gaseous ZnH(CF3), name: hydrido(trifluoromethyl)zinc by binary-encounter-Bethe (BEB) theory on G0W0 levels//ωB97X-D3(BJ) (remark: not checked against measurements) => total electron ionization cross section at 12 eV 0.0560 Å², total electron ionization cross section at 15 eV 0.402 Å², total electron ionization cross section at 20 eV 1.59 Å², total electron ionization cross section at 30 eV 4.09 Å², total electron ionization cross section at 50 eV 6.75 Å², total electron ionization cross section at 70 eV 7.88 Å²
gaseous NbH5, name: niobium pentahydride by binary-encounter-Bethe (BEB) theory on G0W0 levels//ωB97X-D3(BJ) (remark: not checked against measurements) => total electron ionization cross section at 12 eV 0.266 Å², total electron ionization cross section at 15 eV 1.82 Å², total electron ionization cross section at 20 eV 4.04 Å², total electron ionization cross section at 30 eV 6.45 Å², total electron ionization cross section at 50 eV 7.84 Å², total electron ionization cross section at 70 eV 7.94 Å²
gaseous PtCl4, name: platinum tetrachloride by binary-encounter-Bethe (BEB) theory on G0W0 levels//ωB97X-D3(BJ) (remark: not checked against measurements) => total electron ionization cross section at 12 eV 0.311 Å², total electron ionization cross section at 15 eV 2.78 Å², total electron ionization cross section at 20 eV 7.55 Å², total electron ionization cross section at 30 eV 13.8 Å², total electron ionization cross section at 50 eV 18.6 Å², total electron ionization cross section at 70 eV 19.5 Å²
gaseous Sb(CF3)3, name: tris(trifluoromethyl)antimony by binary-encounter-Bethe (BEB) theory on G0W0 levels//ωB97X-D3(BJ) (remark: not checked against measurements) => total electron ionization cross section at 12 eV 0.0968 Å², total electron ionization cross section at 15 eV 0.686 Å², total electron ionization cross section at 20 eV 2.82 Å², total electron ionization cross section at 30 eV 8.35 Å², total electron ionization cross section at 50 eV 14.5 Å², total electron ionization cross section at 70 eV 17.1 Å²
gaseous SnMeBr3, name: tribromo(methyl)tin by binary-encounter-Bethe (BEB) theory on G0W0 levels//ωB97X-D3(BJ) (remark: not checked against measurements) => total electron ionization cross section at 12 eV 0.866 Å², total electron ionization cross section at 15 eV 4.06 Å², total electron ionization cross section at 20 eV 9.13 Å², total electron ionization cross section at 30 eV 15.3 Å², total electron ionization cross section at 50 eV 19.3 Å², total electron ionization cross section at 70 eV 19.4 Å²
gaseous TiCl4(AsH3), name: (arsine)tetrachlorotitanium by binary-encounter-Bethe (BEB) theory on G0W0 levels//ωB97X-D3(BJ) (remark: not checked against measurements) => total electron ionization cross section at 12 eV 0.487 Å², total electron ionization cross section at 15 eV 3.50 Å², total electron ionization cross section at 20 eV 9.29 Å², total electron ionization cross section at 30 eV 16.5 Å², total electron ionization cross section at 50 eV 21.8 Å², total electron ionization cross section at 70 eV 22.5 Å²
gaseous ScFCl2, name: dichlorofluoroscandium by binary-encounter-Bethe (BEB) theory on G0W0 levels//ωB97X-D3(BJ) (remark: not checked against measurements) => total electron ionization cross section at 12 eV 0.00428 Å², total electron ionization cross section at 15 eV 1.39 Å², total electron ionization cross section at 20 eV 4.12 Å², total electron ionization cross section at 30 eV 7.66 Å², total electron ionization cross section at 50 eV 10.5 Å², total electron ionization cross section at 70 eV 11.2 Å²
gaseous NbF5(AsH3), name: (arsine)pentafluoroniobium by binary-encounter-Bethe (BEB) theory on G0W0 levels//ωB97X-D3(BJ) (remark: not checked against measurements) => total electron ionization cross section at 12 eV 0.0277 Å², total electron ionization cross section at 15 eV 0.413 Å², total electron ionization cross section at 20 eV 3.01 Å², total electron ionization cross section at 30 eV 7.56 Å², total electron ionization cross section at 50 eV 12.0 Å², total electron ionization cross section at 70 eV 13.7 Å²
gaseous Sr(O2CH)2, name: bis(formato)strontium by binary-encounter-Bethe (BEB) theory on G0W0 levels//ωB97X-D3(BJ) (remark: not checked against measurements) => total electron ionization cross section at 12 eV 0.287 Å², total electron ionization cross section at 15 eV 1.50 Å², total electron ionization cross section at 20 eV 4.04 Å², total electron ionization cross section at 30 eV 8.05 Å², total electron ionization cross section at 50 eV 11.8 Å², total electron ionization cross section at 70 eV 13.0 Å²
gaseous BaCl2, name: barium dichloride by binary-encounter-Bethe (BEB) theory on G0W0 levels//ωB97X-D3(BJ) (remark: not checked against measurements; too low, as an outer core shell is left out) => total electron ionization cross section at 12 eV 1.43 Å², total electron ionization cross section at 15 eV 4.00 Å², total electron ionization cross section at 20 eV 7.11 Å², total electron ionization cross section at 30 eV 10.5 Å², total electron ionization cross section at 50 eV 12.5 Å², total electron ionization cross section at 70 eV 12.3 Å²
gaseous CHFClBr, name: bromochlorofluoromethane by binary-encounter-Bethe (BEB) theory on G0W0 levels//ωB97X-D3(BJ) (remark: not checked against measurements) => total electron ionization cross section at 12 eV 0.174 Å², total electron ionization cross section at 15 eV 1.39 Å², total electron ionization cross section at 20 eV 3.62 Å², total electron ionization cross section at 30 eV 6.91 Å², total electron ionization cross section at 50 eV 9.72 Å², total electron ionization cross section at 70 eV 10.4 Å²
gaseous NbCl5(py), name: pentachloro(pyridine)niobium by binary-encounter-Bethe (BEB) theory on G0W0 levels//ωB97X-D3(BJ) (remark: not checked against measurements) => total electron ionization cross section at 12 eV 1.09 Å², total electron ionization cross section at 15 eV 5.67 Å², total electron ionization cross section at 20 eV 14.0 Å², total electron ionization cross section at 30 eV 25.2 Å², total electron ionization cross section at 50 eV 33.8 Å², total electron ionization cross section at 70 eV 35.4 Å²
gaseous CoF(OH), name: fluoro(hydroxo)cobalt by binary-encounter-Bethe (BEB) theory on Hartree-Fock orbitals with an ωB97M-V threshold (remark: not checked against measurements; its ionization threshold is unsure) => total electron ionization cross section at 12 eV 0.0301 Å², total electron ionization cross section at 15 eV 0.279 Å², total electron ionization cross section at 20 eV 1.17 Å²
gaseous SnH(OH)3, name: hydridotrihydroxotin by binary-encounter-Bethe (BEB) theory on G0W0 levels//ωB97X-D3(BJ) (remark: not checked against measurements) => total electron ionization cross section at 12 eV 0.0472 Å², total electron ionization cross section at 15 eV 0.942 Å², total electron ionization cross section at 20 eV 2.99 Å², total electron ionization cross section at 30 eV 6.09 Å², total electron ionization cross section at 50 eV 8.93 Å², total electron ionization cross section at 70 eV 9.76 Å²
gaseous BiH3, name: bismuth trihydride by binary-encounter-Bethe (BEB) theory on G0W0 levels//ωB97X-D3(BJ) (remark: not checked against measurements) => total electron ionization cross section at 12 eV 0.499 Å², total electron ionization cross section at 15 eV 1.90 Å², total electron ionization cross section at 20 eV 3.65 Å², total electron ionization cross section at 30 eV 5.63 Å², total electron ionization cross section at 50 eV 6.54 Å², total electron ionization cross section at 70 eV 6.34 Å²
gaseous ZnCl(OH), name: chloro(hydroxo)zinc by binary-encounter-Bethe (BEB) theory on G0W0 levels//ωB97X-D3(BJ) (remark: not checked against measurements) => total electron ionization cross section at 12 eV 0.0448 Å², total electron ionization cross section at 15 eV 0.967 Å², total electron ionization cross section at 20 eV 2.61 Å², total electron ionization cross section at 30 eV 5.05 Å², total electron ionization cross section at 50 eV 7.31 Å², total electron ionization cross section at 70 eV 7.99 Å²
gaseous CCl2Br2, name: dibromodichloromethane by binary-encounter-Bethe (BEB) theory on G0W0 levels//ωB97X-D3(BJ) (remark: not checked against measurements) => total electron ionization cross section at 12 eV 0.469 Å², total electron ionization cross section at 15 eV 2.90 Å², total electron ionization cross section at 20 eV 6.98 Å², total electron ionization cross section at 30 eV 12.3 Å², total electron ionization cross section at 50 eV 16.3 Å², total electron ionization cross section at 70 eV 16.8 Å²